compound & space group & system & functional & film RI at 365 nm & thin-film extinction coefficient (k) at λ = 365 nm \\
\hline
Ti3O3N2 & Cmcm & gap: HSE06, wavelength: 365, period: 100, width: 30, height: 150 & r2SCAN with the gap of HSE06, with independent particles & 3.36 & 0.34 \\
Tl2Sc2Te3Se & R-3m & gap: own, wavelength: 365, period: 100, width: 30, height: 150 & r2SCAN, with independent particles & 3.73 & 2.20 \\
half-Heusler HfPtSn & - & gap: G0W0, wavelength: 365, period: 100, width: 30, height: 150 & r2SCAN with the gap of G0W0 from r2SCAN, with independent particles & 4.20 & 3.25 \\
Zn3Ru8Te19 & Pmn21 & gap: own, wavelength: 365, period: 100, width: 30, height: 150 & r2SCAN+rVV10, with independent particles & 3.64 & 2.67 \\